{"compound": "SiOCH model surface of methylated a-SiO2 (2.8 Si-CH3/nm², 1.4 OH/nm²)", "system": "H2 adsorbed on a full inhibitor layer of butyl(dimethylamino)dimethylsilane (bound by SiMe2(nBu)(NMe2) + H* → SiC6H15* + C2H7N; 0.7 per nm²), at a gas pressure of 10 Pa, in a 1.45 nm² simulation cell", "method": "transition-state theory on optB88-vdW//r²SCAN+rVV10", "remark": "r2SCAN+rVV10 missed its lab check on layers' densities and losses; one patch of a glass that a learned potential made; the slab may have a lower form", "log10 of the equilibrium site occupancy (fraction of sites) by the intact molecule at 250 °C, neglecting reactions": -5.7}
{"compound": "bare Ru(0001) slab", "system": "tetrakis(ethylmethylamido)hafnium adsorbed on a full inhibitor layer of butanethiol (bound by BuSH → C4H9S* + ½ H2; 5.7 per nm²), less one molecule per cell,, at a gas pressure of 10 Pa, in a 1.57 nm² simulation cell", "method": "transition-state theory on rev-vdW-DF2//r²SCAN+rVV10", "remark": "not checked against measurements; with estimated vibrations", "log10 of the equilibrium site occupancy (fraction of sites) by the intact molecule at 250 °C, neglecting reactions": -11.4}
{"compound": "bare W(110) slab", "system": "(tert-butylimido)tris(dimethylamido)tantalum adsorbed on a full inhibitor layer of (dimethylamino)trimethylsilane (bound by SiMe3(NMe2) → SiC5H14N* + ½ H2; 2.0 per nm²), at a gas pressure of 10 Pa, in a 1.48 nm² simulation cell", "method": "transition-state theory on rev-vdW-DF2//r²SCAN+rVV10", "remark": "not checked against measurements; with estimated vibrations", "log10 of the equilibrium site occupancy (fraction of sites) by the intact molecule at 250 °C, neglecting reactions": -10.7}
{"compound": "amorphous Ta2O5 film surface with an areal OH density of 4.7/nm²", "system": "tricarbonyl(cycloheptatriene)molybdenum adsorbed, at a gas pressure of 10 Pa, in a 1.27 nm² simulation cell", "method": "transition-state theory on HSE06-D3(BJ)//r²SCAN+rVV10", "remark": "not checked against measurements; one patch of a glass that a learned potential made; the slab has a lower form", "log10 of the equilibrium site occupancy (fraction of sites) by the intact molecule at 250 °C, neglecting reactions": -0.3}
{"compound": "bare Mo(110) slab", "system": "bis(diethylamino)silane adsorbed on a full inhibitor layer of (dimethylamino)trimethylsilane (bound by SiMe3(NMe2) → SiC5H14N* + ½ H2; 2.0 per nm²), at a gas pressure of 10 Pa, in a 1.54 nm² simulation cell", "method": "transition-state theory on r²SCAN+rVV10", "remark": "not checked against measurements; with estimated vibrations", "log10 of the equilibrium site occupancy (fraction of sites) by the intact molecule at 250 °C, neglecting reactions": -10.0}
{"compound": "non-crystalline Si3N4 with 4.3 surface NH2 and 4.3 surface NH per square nanometer", "system": "methoxo(methyl)bis(methylcyclopentadienyl)hafnium adsorbed on a full inhibitor layer of acetic acid (bound by AcOH + NH2* → C2H3O2* + NH3; 4.3 per nm²), less one molecule per cell,, at a gas pressure of 10 Pa, in a 1.16 nm² simulation cell", "method": "transition-state theory on ωB97M-V//r²SCAN+rVV10", "remark": "not checked against measurements; one patch of a glass that a learned potential made; the slab has a lower form; with estimated vibrations", "log10 of the equilibrium site occupancy (fraction of sites) by the intact molecule at 250 °C, neglecting reactions": -4.0}
{"compound": "amorphous Al2O3 film surface with an areal OH density of 7.2/nm²", "system": "bis(ethylcyclopentadienyl)ruthenium adsorbed on a full inhibitor layer of aniline (bound by aniline + OH* → C6H6N* + H2O; 4.5 per nm²), less one molecule per cell,, at a gas pressure of 10 Pa, in a 1.11 nm² simulation cell", "method": "transition-state theory on HSE06-D3(BJ)//r²SCAN+rVV10", "remark": "not checked against measurements; crowded by its periodic images; one patch of a glass that a learned potential made; the slab has a lower form; with estimated vibrations", "log10 of the equilibrium site occupancy (fraction of sites) by the intact molecule at 250 °C, neglecting reactions": -7.5}
{"compound": "bare TiN(100) surface", "system": "bis(tert-butylimido)bis(dimethylamido)molybdenum adsorbed on a full inhibitor layer of butanethiol (bound by BuSH → C4H9S* + ½ H2; 5.6 per nm²), less one molecule per cell,, at a gas pressure of 10 Pa, in a 1.78 nm² simulation cell", "method": "transition-state theory on rev-vdW-DF2//r²SCAN+rVV10", "remark": "not checked against measurements; its electronic state is in doubt; the reference layer relaxed to a lower form; with estimated vibrations", "log10 of the equilibrium site occupancy (fraction of sites) by the intact molecule at 250 °C, neglecting reactions": -10.7}
{"compound": "bare Co(0001) slab", "system": "bis(cyclopentadienyl)cobalt adsorbed on a full inhibitor layer of aniline (bound by aniline → C6H6N* + ½ H2; 2.0 per nm²), less one molecule per cell,, at a gas pressure of 10 Pa, in a 1.47 nm² simulation cell", "method": "transition-state theory on optB88-vdW//r²SCAN+rVV10", "remark": "not checked against measurements; with estimated vibrations", "log10 of the equilibrium site occupancy (fraction of sites) by the intact molecule at 250 °C, neglecting reactions": -2.0}
{"compound": "bare Cu(111) slab", "system": "tetrakis(ethylmethylamido)hafnium adsorbed on a full inhibitor layer of butylphosphonic acid (bound by BuPO3H2 → PC4H10O3* + ½ H2; 5.4 per nm²), at a gas pressure of 10 Pa, in a 1.48 nm² simulation cell", "method": "transition-state theory on rev-vdW-DF2//r²SCAN+rVV10", "remark": "not checked against measurements; with estimated vibrations", "log10 of the equilibrium site occupancy (fraction of sites) by the intact molecule at 250 °C, neglecting reactions": -12.4}
{"compound": "bare NiSi(010) surface, indexed in Pnma with b as the shortest axis", "system": "MoCl5 adsorbed on a full inhibitor layer of aniline (bound by aniline → C6H6N* + H*; 2.7 per nm²), less one molecule per cell,, at a gas pressure of 10 Pa, in a 1.13 nm² simulation cell", "method": "transition-state theory on optB88-vdW//r²SCAN+rVV10", "remark": "not checked against measurements; the slab has a lower form; with estimated vibrations", "log10 of the equilibrium site occupancy (fraction of sites) by the intact molecule at 400 °C, neglecting reactions": 0.0}
{"compound": "bare C54 TiSi2(001) surface", "system": "MoCl5 adsorbed on a full inhibitor layer of butanethiol (bound by BuSH → C4H9S* + H*; 5.1 per nm²), less one molecule per cell,, at a gas pressure of 10 Pa, in a 1.57 nm² simulation cell", "method": "transition-state theory on optB88-vdW//r²SCAN+rVV10", "remark": "not checked against measurements; the slab has a lower form; with estimated vibrations", "log10 of the equilibrium site occupancy (fraction of sites) by the intact molecule at 400 °C, neglecting reactions": -0.4}
{"compound": "amorphous HfO2 film surface with an areal OH density of 6.7/nm²", "system": "HfCl4 adsorbed on a full inhibitor layer of 3-hexyne (bound by hexyne + H* → C6H11*; 2.5 per nm²), at a gas pressure of 10 Pa, in a 1.19 nm² simulation cell", "method": "transition-state theory on optB88-vdW//r²SCAN+rVV10", "remark": "not checked against measurements; one patch of a glass that a learned potential made; with estimated vibrations", "log10 of the equilibrium site occupancy (fraction of sites) by the intact molecule at 250 °C, neglecting reactions": -0.4}
{"compound": "hydroxylated monoclinic ZrO2(-111) facet bearing 4.5 bridging OH groups per square nanometer", "system": "tricarbonyl(trimethylenemethane)ruthenium adsorbed on a full inhibitor layer of bis(dimethylamino)dimethylsilane (bound by SiMe2(NMe2)2 + H* → SiC4H12N* + C2H7N; 2.3 per nm²), less one molecule per cell,, at a gas pressure of 10 Pa, in a 1.33 nm² simulation cell", "method": "transition-state theory on optB88-vdW//r²SCAN+rVV10", "remark": "not checked against measurements; with estimated vibrations", "log10 of the equilibrium site occupancy (fraction of sites) by the intact molecule at 250 °C, neglecting reactions": -2.7}
{"compound": "Cu native-oxide surrogate, Cu2O(100) with 5.6 bridging OH per square nanometer", "system": "H2O adsorbed on a full inhibitor layer of butanethiol (bound by BuSH + OH* → C4H9S* + H2O; 5.6 per nm²), at a gas pressure of 10 Pa, in a 1.43 nm² simulation cell", "method": "transition-state theory on optB88-vdW//r²SCAN+rVV10", "remark": "r2SCAN+rVV10 missed its lab check on layers' densities and losses", "log10 of the equilibrium site occupancy (fraction of sites) by the intact molecule at 250 °C, neglecting reactions": -7.9}
{"compound": "w-CoO(0001) with a bridging OH density of 5.7 × 10¹⁴ cm⁻² (Co native oxide model)", "system": "tetrakis(dimethylamido)hafnium adsorbed on a full inhibitor layer of butanethiol (bound by BuSH + OH* → C4H9S* + H2O; 5.7 per nm²), at a gas pressure of 10 Pa, in a 1.40 nm² simulation cell", "method": "transition-state theory on rev-vdW-DF2//r²SCAN+rVV10", "remark": "not checked against measurements; this method nearly closes the oxide's gap; with estimated vibrations", "log10 of the equilibrium site occupancy (fraction of sites) by the intact molecule at 250 °C, neglecting reactions": -11.3}